Calculated properties

HSE06 run on tetragonal Ag2GeHgTe4 (I-4, no. 82), Tl replacing Hg, 1 in 4 finished: calculated widest band gap in the vicinity of the Fermi level = 0.249 eV, calculated HOMO-LUMO gap = 0.000 eV
PBEsol run on Au5Sn2Sb2 (C2/m), (010) surface, 8.9 Å film finished: average distance from each atom to its closest neighbor = 2.726 Å, height difference between the highest and lowest nuclei in the film = 7.754 Å, minimum distance between any two atoms = 2.679 Å
HSE06 run on tetragonal As4BeMgSn2 (I-4, no. 82), (100) face, 14.4 Å film finished: calculated lowest direct band-gap energy E_dir = 1.513 eV
r2SCAN run on rhombohedral As2Cu3KRb2 (R-3m, no. 166) finished: calculated band gap = 1.63 eV